monoclinic silver chromium hafnium sulfide AgCrHfS₄ [Cm, no. 8]; r2SCAN meta-GGA; avg. Bader vol. (Ag): 18.9 Å3; avg. Bader vol. (Cr): 9.8 Å3; avg. Bader vol. (Hf): 11.9 Å3; avg. Bader vol. (S): 25.3 Å3
cubic potassium copper magnesium fluoride K₄CuMg₃F₁₂ [Im-3m, no. 229]; r²SCAN shifted to the HSE06 gap; static refractive index n(0): 1.40; clamped-ion dielectric permittivity ε(∞): 1.96; real part of the complex refractive index at 589 nm: 1.40; Abbe's number: 140; photon energy hν at the 1 per micron onset of direct absorption: 7.39 eV; calculated absorption onset relative to the band gap: 2.91 eV
orthorhombic ordered V₅Ge₁.₅Si₁.₅ [Fmm2, no. 42]; r2SCAN meta-GGA (remark: metallic, and in good metals electrons carry most of the heat); Pugh's ductility index (B/G): 1.27; v_l: 7.12 km s⁻¹; shear wave velocity: 4.42 km s⁻¹; average sound velocity: 4.87 km s⁻¹; characteristic Debye temperature Θ: 611 K; minimal lattice thermal conductivity (k_min): 1.6 W/(m K)
orthorhombic LaMgPdZn₂ intermetallic [Imm2, no. 44]; r2SCAN meta-GGA; CIE 1976 lightness: 83; a*: -4; yellowness (b*): 8; chroma C*: 9
monoclinic C₆H₄CdN₄S₂ [P2₁/m, no. 11]; r²SCAN+rVV10; mean net atomic charge of Cd from Bader analysis: 1.26 e; mean net atomic charge of C from Bader analysis: 0.56 e; mean net atomic charge of N from Bader analysis: -1.37 e; mean net atomic charge of H from Bader analysis: 0.12 e; mean net atomic charge of S from Bader analysis: 0.18 e
monoclinic Ni₂Al₉ intermetallic [P2₁/c, no. 14]; r2SCAN meta-GGA; formation energy: -0.29 eV/atom
tetragonal scandium indium silicide Sc₅InSi₂ [I4/mcm, no. 140]; r2SCAN meta-GGA; plasma frequency: 2.00 eV; rms electron group velocity at E_F: 2.23 ×10⁵ m/s; bulk resistivity × electron mean free path: 29.8 ×10⁻¹⁶ Ω m²; minimum plasma frequency: 1.57 eV; ħω_p (max): 2.18 eV; product of resistivity and electron mean free path along the most favourable axis: 25.7 ×10⁻¹⁶ Ω m²
orthorhombic thallium barium fluoride TlBa₂F₈ [Imm2, no. 44]; r2SCAN meta-GGA; saturation magnetic polarisation J_s: 0.070 T; spin polarization of the density of states at the Fermi level: -100 %
tetragonal rubidium thallium iodide RbTl₂I₃ [I4/mmm, no. 139]; r²SCAN+rVV10 shifted to the HSE06 gap; photon energy hν at the 1 per micron onset of direct absorption: 3.17 eV; calculated absorption onset relative to the band gap: 0.03 eV; photon energy hν at the 10 per micron onset of direct absorption: 3.85 eV; optical absorption coefficient for vertical transitions at a wavelength of 589 nm: 0.00 per μm; ideal solar cell efficiency for a 0.5 μm thick absorber with direct absorption only: 2.8 %
K3Hg2SbO6 [C2/m]; r2SCAN meta-GGA; Sb–O nearest-neighbor distance: 1.94 angstrom; Hg–O nearest-neighbor distance: 2.08 angstrom; K–O nearest-neighbor distance: 2.60 angstrom
monoclinic thulium chromium carbide Tm₂Cr₂C₃ [C2/m, no. 12]; r2SCAN meta-GGA; density of states at the Fermi energy: 0.36 per eV per atom
RbBi2(SeO3)F5 [P21/c]; r2SCAN meta-GGA; rubidium 4p occupation number per atom: 6.0; occupied Rb 4p band center relative to the valence band maximum: -8.42 eV; bismuth 6s occupation number per atom: 1.8; occupied Bi 6s band center relative to the valence band maximum: -7.92 eV; bismuth 6p occupation number per atom: 1.1; occupied Bi 6p band center relative to the valence band maximum: -4.40 eV
tetragonal Sr₂IrIn₈ intermetallic [P4/mmm, no. 123]; r2SCAN meta-GGA; hyperbolic window width: 0.00 eV; mean imaginary part of the interband dielectric function from 800 to 2500 nm: 56
tetragonal strontium silver gallium sulfide SrAg₂GaS₄ [I-42m, no. 121]; r2SCAN meta-GGA; reflectivity for light of wavelength 450 nm: 19 %; reflectivity for light of wavelength 550 nm: 18 %; reflectivity for light of wavelength 633 nm: 18 %; reflectivity for light of wavelength 650 nm: 18 %
rhombohedral Li₃AgN₄O₁₂ [R32, no. 155]; r2SCAN meta-GGA; N–O nearest-neighbor distance: 1.25 angstrom; Li–O nearest-neighbor distance: 2.05 angstrom; Ag–O nearest-neighbor distance: 2.45 angstrom
orthorhombic titanium iron silicide TiFeSi₂ [Pbam, no. 55]; r2SCAN meta-GGA; ρ × λ (worst axis): 64.1 ×10⁻¹⁶ Ω m²
orthorhombic sodium calcium germanide Na₂CaGe [Pmmn, no. 59]; r²SCAN + SOC; magnitude of the valence-band spin splitting: 0.00 meV; linear spin-splitting coefficient for holes: 0.00 eV Å; conduction-band spin splitting: 0.00 meV; linear spin-splitting coefficient of the conduction band: 0.00 eV Å
rhombohedral Sr₂Mg₃Ag intermetallic [R-3m, no. 166]; r2SCAN meta-GGA; NN Mg–Mg separation: 3.13 angstrom; Mg–Ag nearest-neighbor distance: 3.14 angstrom; Sr–Mg nearest-neighbor distance: 3.67 angstrom
hexagonal La₂Al intermetallic [P-62m, no. 189]; r2SCAN meta-GGA; ρ × λ (worst axis): 60.8 ×10⁻¹⁶ Ω m²; current spin polarisation P: 88 %
monoclinic Tl₂RbIF₂ [P2₁/m, no. 11]; r2SCAN meta-GGA; bandgap (r2SCAN, SOC not included): 3.24 eV
rhombohedral lanthanum copper zinc oxide La₂CuZnO₆ [R-3, no. 148]; r2SCAN meta-GGA; mean net atomic charge of La from Bader analysis: 2.17 e; mean net atomic charge of Cu from Bader analysis: 1.46 e; mean net atomic charge of Zn from Bader analysis: 1.44 e; mean net atomic charge of O from Bader analysis: -1.21 e
monoclinic Ba₈Pt₂AuIn intermetallic [P2/m, no. 10]; r2SCAN meta-GGA; formation energy: -0.55 eV/atom
Pb2BiFeO6 [C2/m]; r²SCAN+U; m*_h,b: 1.8 m_0; m_h at 2° to the (001) plane normal: 2.0 m_0; m* of holes at 2° from the a-axis: 3.0 m_0
trigonal cesium chromium tungsten oxide CsCrW₂O₈ [P-3m1, no. 164]; r²SCAN+U; volume: 18.9 Å³ per atom